- Mn<sub>2</sub>CoFe<sub>3</sub> in No. 164: MEAM (force field) shear modulus (Hill average) 71.76 GPa, Young's modulus (Hill average) 189.2 GPa, highest zone-centre vibration of the computed cell 280.2 cm⁻¹, energy of mixing from CoFe and MnFe in the Pm-3m structure -16.73 meV/atom, Poisson's ratio (Hill average) 0.318, longitudinal speed of sound in a polycrystal 5.843 km/s
- Ru<sub>3</sub>Ni<sub>2</sub>Cu in No. 5: PET-OMat-S (machine-learned potential) shear modulus (Hill average) 99.14 GPa, Young's modulus (Hill average) 258.9 GPa, Poisson's ratio (Hill average) 0.305, longitudinal speed of sound in a polycrystal 5.760 km/s, transverse speed of sound in a polycrystal 3.048 km/s, elastic Debye temperature 436.4 K
- Cd<sub>3</sub>Hg<sub>2</sub>SeTe<sub>4</sub> in No. 160: PBEsol shear modulus (Hill average) 14.01 GPa, Young's modulus (Hill average) 37.91 GPa, elastic constant C11 66.32 GPa, elastic constant C12 33.97 GPa, elastic constant C13 29.32 GPa, elastic constant C33 69.31 GPa
- magnesium telluride in No. 136: PET-MAD-S 1.6+D3(BJ) (machine-learned potential) (remark: doubtful: the cell is unstable against strain in DFT) shear modulus (Hill average) 7.50 GPa, Young's modulus (Hill average) 20.94 GPa, elastic constant C11 35.82 GPa, elastic constant C12 31.00 GPa, elastic constant C13 29.37 GPa, elastic constant C33 59.74 GPa
- Nb4Ru8LiIn3 in Pm-3m: PET-MAD-S 1.6 (machine-learned potential) shear modulus (Hill average) 112.9 GPa, Young's modulus (Hill average) 284.9 GPa, highest zone-centre vibration of the computed cell 412.6 cm⁻¹, energy of mixing from NbRu2Li and NbRu2In in the Fm-3m structure -15.71 meV/atom, Poisson's ratio (Hill average) 0.261, longitudinal speed of sound in a polycrystal 5.847 km/s
- V<sub>4</sub>Co<sub>5</sub>RhPt<sub>2</sub> in No. 8: MACE-MPA-0 (machine-learned potential) shear modulus (Hill average) 95.34 GPa, Young's modulus (Hill average) 248.2 GPa, highest zone-centre vibration of the computed cell 257.3 cm⁻¹, energy of mixing from V2Rh3Pt and V2Co3Pt in the Cmmm structure 0.556 meV/atom, Poisson's ratio (Hill average) 0.302, longitudinal speed of sound in a polycrystal 5.555 km/s
- Hf<sub>4</sub>Bi<sub>3</sub>Sb<sub>5</sub> in No. 42: PET-MAD-S 1.6 (machine-learned potential) shear modulus (Hill average) 34.15 GPa, Young's modulus (Hill average) 90.64 GPa, highest zone-centre vibration of the computed cell 190.4 cm⁻¹, energy of mixing from HfSb2 and HfBi2 in the P4/nmm structure 3.715 meV/atom, Poisson's ratio (Hill average) 0.327, longitudinal speed of sound in a polycrystal 3.523 km/s
- ZnSnSb2 in I-42d: GAM shear modulus (Hill average) 21.47 GPa, Young's modulus (Hill average) 52.89 GPa, elastic constant C11 52.76 GPa, elastic constant C12 22.68 GPa, elastic constant C13 22.59 GPa, elastic constant C33 54.13 GPa
- SnGe5Se3S3 in Cm: PET-OMat-S (machine-learned potential) shear modulus (Hill average) 19.01 GPa, Young's modulus (Hill average) 48.02 GPa, highest zone-centre vibration of the computed cell 235.3 cm⁻¹, Poisson's ratio (Hill average) 0.263, longitudinal speed of sound in a polycrystal 3.497 km/s, transverse speed of sound in a polycrystal 1.982 km/s
- Nb<sub>3</sub>Mo<sub>13</sub> in No. 221: MACE-MPA-0 (machine-learned potential) shear modulus (Hill average) 105.6 GPa, Young's modulus (Hill average) 283.5 GPa, elastic constant C11 527.5 GPa, elastic constant C12 187.5 GPa, elastic constant C44 75.95 GPa, Poisson's ratio (Hill average) 0.343
- Ir2Pd2CoNi3Si4 in Fmm2: SevenNet-l3i5 (machine-learned potential) shear modulus (Hill average) 58.22 GPa, Young's modulus (Hill average) 161.8 GPa, highest zone-centre vibration of the computed cell 423.6 cm⁻¹, energy of mixing from IrPdNi2Si2 and IrPdCo2Si2 in the P4mm structure -6.980 meV/atom, Poisson's ratio (Hill average) 0.389, longitudinal speed of sound in a polycrystal 5.579 km/s
- barium orthostannate in No. 40: rigid-ion Morse (force field) (remark: doubtful: it relaxed to a cell whose proportions differ from the given one's by over 8%) shear modulus (Hill average) 16.99 GPa, Young's modulus (Hill average) 45.17 GPa, highest zone-centre vibration of the computed cell 722.4 cm⁻¹, Poisson's ratio (Hill average) 0.329, longitudinal speed of sound in a polycrystal 3.469 km/s, transverse speed of sound in a polycrystal 1.751 km/s
- Rh<sub>4</sub>CuAl<sub>5</sub> in No. 123: SevenNet-0 (machine-learned potential) shear modulus (Hill average) 36.12 GPa, Young's modulus (Hill average) 101.4 GPa, elastic constant C11 215.5 GPa, elastic constant C12 161.6 GPa, elastic constant C13 158.5 GPa, elastic constant C33 186.7 GPa
- rocksalt indium nitride in No. 225: LDA shear modulus (Hill average) 109.0 GPa, Young's modulus (Hill average) 272.4 GPa, elastic constant C11 297.5 GPa, elastic constant C12 122.5 GPa, elastic constant C44 126.3 GPa, Poisson's ratio (Hill average) 0.249
- CaMg<sub>5</sub>Pt<sub>6</sub> in No. 65: PET-MAD-S 1.6 (machine-learned potential) shear modulus (Hill average) 45.44 GPa, Young's modulus (Hill average) 119.3 GPa, Poisson's ratio (Hill average) 0.312, longitudinal speed of sound in a polycrystal 3.850 km/s, transverse speed of sound in a polycrystal 2.011 km/s, elastic Debye temperature 263.6 K
- Au<sub>6</sub>InSb in No. 187: MACE-MPA-0 (machine-learned potential) shear modulus (Hill average) 6.18 GPa, Young's modulus (Hill average) 18.16 GPa, elastic constant C11 113.1 GPa, elastic constant C12 97.19 GPa, elastic constant C13 98.24 GPa, elastic constant C33 97.82 GPa
- RbLiZnSe<sub>2</sub> in No. 119: PBEsol shear modulus (Hill average) 17.97 GPa, Young's modulus (Hill average) 44.62 GPa, elastic constant C11 69.19 GPa, elastic constant C12 9.71 GPa, elastic constant C13 15.16 GPa, elastic constant C33 44.06 GPa
- Fe<sub>7</sub>Pt<sub>6</sub> in No. 166: MEAM (force field) shear modulus (Hill average) 116.9 GPa, Young's modulus (Hill average) 299.2 GPa, elastic constant C11 382.6 GPa, elastic constant C12 171.8 GPa, elastic constant C13 136.2 GPa, elastic constant C33 383.8 GPa
- scandium tantalate in No. 4: MACE-MPA-0 (machine-learned potential) shear modulus (Hill average) 93.43 GPa, Young's modulus (Hill average) 243.1 GPa, Poisson's ratio (Hill average) 0.301, longitudinal speed of sound in a polycrystal 6.765 km/s, transverse speed of sound in a polycrystal 3.611 km/s, elastic Debye temperature 536.8 K
- MoPd<sub>2</sub>Au<sub>2</sub> in No. 164: EAM (force field) shear modulus (Hill average) 31.53 GPa, Young's modulus (Hill average) 88.50 GPa, elastic constant C11 197.7 GPa, elastic constant C12 134.7 GPa, elastic constant C13 117.9 GPa, elastic constant C33 237.8 GPa
- AgAu<sub>3</sub>O<sub>6</sub> in No. 1: SevenNet-l3i5 (machine-learned potential) shear modulus (Hill average) 31.60 GPa, Young's modulus (Hill average) 81.83 GPa, highest zone-centre vibration of the computed cell 575.4 cm⁻¹, energy of mixing from Ag2O3 and Au2O3 in the Fdd2 structure -19.97 meV/atom, Poisson's ratio (Hill average) 0.295, longitudinal speed of sound in a polycrystal 3.389 km/s
- CaInO<sub>2</sub>Cl in No. 12: PBEsol shear modulus (Hill average) 20.08 GPa, Young's modulus (Hill average) 53.19 GPa, Poisson's ratio (Hill average) 0.324, longitudinal speed of sound in a polycrystal 4.336 km/s, transverse speed of sound in a polycrystal 2.212 km/s
- BaMn2C2 in I4/mmm: SevenNet-0 (machine-learned potential) shear modulus (Hill average) 30.30 GPa, Young's modulus (Hill average) 79.64 GPa, elastic constant C11 143.5 GPa, elastic constant C12 23.78 GPa, elastic constant C13 36.97 GPa, elastic constant C33 164.4 GPa
- Pt<sub>6</sub>NiZn<sub>2</sub> in No. 69: PET-OMat-S (machine-learned potential) shear modulus (Hill average) 66.87 GPa, Young's modulus (Hill average) 180.9 GPa, Poisson's ratio (Hill average) 0.352, longitudinal speed of sound in a polycrystal 4.136 km/s, transverse speed of sound in a polycrystal 1.975 km/s, elastic Debye temperature 270.3 K
- Zn2Si2P3Sb in C2: r2SCAN shear modulus (Hill average) 51.69 GPa, Young's modulus (Hill average) 128.0 GPa, Poisson's ratio (Hill average) 0.238, longitudinal speed of sound in a polycrystal 6.122 km/s, transverse speed of sound in a polycrystal 3.591 km/s, elastic Debye temperature 431.0 K
- CsAgRuBr<sub>3</sub>Cl<sub>3</sub> in No. 1: PET-OMat-S (machine-learned potential) shear modulus (Hill average) 3.16 GPa, Young's modulus (Hill average) 8.55 GPa, highest zone-centre vibration of the computed cell 296.2 cm⁻¹, energy of mixing from CsAgRuCl6 and CsAgRuBr6 in the P312 structure -1.668 meV/atom, Poisson's ratio (Hill average) 0.354, longitudinal speed of sound in a polycrystal 1.998 km/s
- Ni2Cu3AlIn4 in Cm: MACE-MPA-0 (machine-learned potential) shear modulus (Hill average) 38.36 GPa, Young's modulus (Hill average) 101.1 GPa, highest zone-centre vibration of the computed cell 300.2 cm⁻¹, energy of mixing from Ni2Cu3Al5 and Ni2Cu3In5 in the Cm structure 7.734 meV/atom, Poisson's ratio (Hill average) 0.318, longitudinal speed of sound in a polycrystal 4.231 km/s
- Ti<sub>2</sub>Si<sub>5</sub>C<sub>7</sub> in No. 160: PBEsol shear modulus (Hill average) 87.26 GPa, Young's modulus (Hill average) 228.9 GPa, elastic constant C11 399.2 GPa, elastic constant C12 114.0 GPa
- C<sub>4</sub>N<sub>2</sub>H<sub>12</sub>Cl in No. 14: r2SCAN shear modulus (Hill average) 6.04 GPa, Young's modulus (Hill average) 15.66 GPa, Poisson's ratio (Hill average) 0.296, longitudinal speed of sound in a polycrystal 4.066 km/s, transverse speed of sound in a polycrystal 2.189 km/s, elastic Debye temperature 355.5 K
- SrIr<sub>2</sub>As<sub>2</sub> in No. 139: PET-OMat-S (machine-learned potential) shear modulus (Hill average) 23.28 GPa, Young's modulus (Hill average) 64.00 GPa, elastic constant C11 168.8 GPa, elastic constant C12 74.56 GPa, elastic constant C13 58.28 GPa, elastic constant C33 90.73 GPa
- Pb2Sn2S3Te in P-1: PET-OMAD-S (machine-learned potential) shear modulus (Hill average) 25.97 GPa, Young's modulus (Hill average) 66.56 GPa, Poisson's ratio (Hill average) 0.281, longitudinal speed of sound in a polycrystal 3.522 km/s, transverse speed of sound in a polycrystal 1.943 km/s, elastic Debye temperature 216.4 K
- ZrFe<sub>3</sub>B<sub>2</sub> in No. 191: MACE-MPA-0 (machine-learned potential) shear modulus (Hill average) 126.5 GPa, Young's modulus (Hill average) 322.0 GPa, elastic constant C11 353.0 GPa, elastic constant C12 144.2 GPa, elastic constant C13 188.2 GPa, elastic constant C33 389.9 GPa